{"compound": "CuAu₂Zn", "space_group": "#119", "method": "r²SCAN+rVV10", "energy of formation [eV/atom]": -0.14}
{"compound": "BaCu2P2", "space_group": "I4/mmm", "method": "rSCAN", "remark": "doubtful: it includes the strain energy of another functional's geometry", "energy of formation [eV/atom]": -0.61}
{"compound": "BaSrI₂Cl₂", "space_group": "#160", "method": "SevenNet-l3i5 (machine-learned potential)", "energy of formation [eV/atom]": -2.14}
{"compound": "Ag₄InBi₃Sb₄", "space_group": "#6", "method": "DFT (PBEsol)", "energy of formation [eV/atom]": 0.08}